Computed values

a-HfO₂ with a surface OH coverage of 6.7 per nm², reaction toluidine → toluidine* (which only swaps a proton with the surface; toluidine = p-toluidine), 1.19 nm² slab cell, gas phase at 10 Pa by transition-state theory on rev-vdW-DF2//r²SCAN+rVV10 (remark: this method missed its lab check on sticking probabilities; one patch of a glass that a learned potential made; other bonds change too; the step only swaps a proton, and leaves the molecule whole) → log10(k_rev/s⁻¹) at 250 °C 2.1
clean Mo(110) surface, reaction MoCl5 → MoCl5* (between the inhibitors) at a full inhibitor layer of butanal (bound by butanal → C4H7O* + ½ H2; 5.9 per nm²), 1.54 nm² slab cell, gas phase at 10 Pa by transition-state theory on r²SCAN+rVV10 (remark: not checked against measurements; each molecule is taken to wait as the bound ion; from a constrained structure, not a true saddle; the inhibitors move aside, over an unknown barrier; the top may be a constrained point on the way into the layer; with estimated vibrations) → log10(k_rev/s⁻¹) at 400 °C 1.2